Simulation summary

## the gas-phase dissociative ionization e⁻ + SiCl(OSiH3) → Si(OSiH3)⁺ + Cl + 2 e⁻
CCSD(T)//ωB97X-D3(BJ) results
remark: not checked against measurements
thermochemical threshold energy at 0 K: 10.86 eV

## CaF2 (Fm-3m), vacancy of F, in its lowest form at each charge
DD-r²SCAN results
remark: not checked against measurements
relaxation volume (charge +1, Fermi level at the valence band top): 0.7 Å³
relaxation volume (charge +1, Fermi level at the conduction band bottom): 12.1 Å³
slope of the formation energy with tensile biaxial strain in the (001) plane (charge +1, Fermi level at the valence band top): -6 meV/%
slope of the formation energy with tensile strain under uniaxial stress along [110] (charge +1, Fermi level at the valence band top): -2 meV/%

## a-InGaZnO4 (cooling rate 270 K/ps), O atom (bonded to 1 In, 1 Ga and 1 Zn; 3.19 Å from the defect) at interstitial H (charge +1; as a hydroxyl; nearest metals Ga at 2.5 Å, Zn at 2.5 Å, Ga at 2.7 Å, Ga at 3.4 Å and In at 3.4 Å)
DFT (r2SCAN) results
remark: such values missed their lab check; a learned potential made the glass
quadrupole coupling C_Q of ¹⁷O: 5.26 MHz
field-gradient asymmetry η: 0.32

## columbium carbide (Fm-3m), cleavage fracture on (100) planes, cleaved between atomic layers 2.24 Å apart, each surface terminated by both Nb and C
r²SCAN+rVV10 on r²SCAN geometries results
remark: not checked against measurements
relaxed work of separation (both faces together, in the 1×1 cell): 3.68 J/m²
rigid work of separation (both faces together, unrelaxed): 4.51 J/m²
peak traction (in rigid separation, estimated at r2SCAN's peak opening): 33.9 GPa

## perovskite cell of 8 SrTiO3 units with 4 of its strontium atoms replaced by calcium, one quasi-random cell, (001) film at +3% biaxial strain, space group Pm, pseudocubic axes a ≤ b, single domain at 0 K and fixed strain
DFT (LDA) results
remark: the same calculation in r2SCAN+rVV10 missed its lab check; the perovskite cell's tilts and polarity may come from its cation order; for one orientation of the dopants; the cell is polar, so this may be a frozen ferroelectric's response; omits the quantum motion that keeps real SrTiO3 non-polar
lowest principal static permittivity: 26.6
middle principal static permittivity: 45.7
highest principal static permittivity: 62.7

## HiPr-amd adsorbed on Ni-terminated δ-Ni2Si(100) (axes b < a < c), HiPr-amd: N,N'-diisopropylacetamidine
optB88-vdW//rev-vdW-DF2 results
remark: the same calculation in rev-vdW-DF2 missed its lab check
adsorption energy (negative if bound): -2.09 eV
formation energy (against CH4(g), NH3(g) and H2(g)): 4.54 eV

## InPtLu (P-62m), structure optimized with r2SCAN
PBEsol + Boltzmann transport with a constant mean free path results
remark: the same calculation in r2SCAN missed its lab check; so anisotropic that a polycrystal's value can lie far from the mean
ordinary weak-field Hall coefficient at 295 K (negative if electron-like) (field along a): 1.92 ×10⁻¹⁰ m³/C
ordinary weak-field Hall coefficient at 295 K (negative if electron-like) (field along c): 10.6 ×10⁻¹⁰ m³/C
ordinary weak-field Hall coefficient at 295 K (negative if electron-like) (averaged over directions): 4.80 ×10⁻¹⁰ m³/C

## regular near-interface Si-Si bond in a nitrided-SiO2/Si(001) stack, 1.2 Å into the Si from interface 1, total charge +1, reaction: Si-H-Si → Si-Si + H on a nearby anion
DFT (r2SCAN) results
remark: one path at one site in one model; not checked against measurements
forward barrier: 2.08 eV
reverse barrier: 1.57 eV
reaction energy (final less initial state): 0.51 eV